Computed values

We ran SevenNet-0 (machine-learned potential) on Ba3OTe2 (#164) and found that its volume is 35.6 Å³/atom. When TaFeIr2 (I-4m2) is calculated with vdW-DF-cx+SOC (remark: not the ground state), the magnetic moment per atom is 0.51 Bohr magnetons per atom.